Calculated properties

Crystal  System  Method  Remark  Result
gaseous YCp2(SiH3)  name: bis(cyclopentadienyl)(silyl)yttrium  binary-encounter-Bethe (BEB) theory on Hartree-Fock orbitals with an ωB97M-V threshold  not checked against measurements  peak electron-impact total ionization cross section (TICS) 30.3 Å²; electron energy at which the ionization cross section peaks 68 eV
aqueous YCl2(H2O)-OY(OH)2(H2O) + OH⁻ reaction (Y–O cleavage, Y2O3 cluster model)  hydrolysis reaction, 3 additional explicit waters, etchant concentration 1 mol/L  ωB97M-V/SMD//B3LYP-D4  this method missed its lab check; the metal has fewer neighbors than in many solids, so may react far more easily than its film; the metal may hold too few waters; ωB97M-V's barriers on metals are below measured ones; forms with a further bridge, which can be much lower, were left out  gas-phase electronic contribution to the activation free energy at 25 °C 55.7 kJ/mol; solvation contribution to the Gibbs free energy of activation (implicit solvent, 25 °C) -6.1 kJ/mol; zero-point energy contribution to the Gibbs free energy of activation at 25 °C -0.3 kJ/mol; thermal correction to ΔH‡ at 25 °C (ZPE not included) -0.1 kJ/mol; entropy correction (-TΔS) to the Gibbs activation energy at 25 °C -1.0 kJ/mol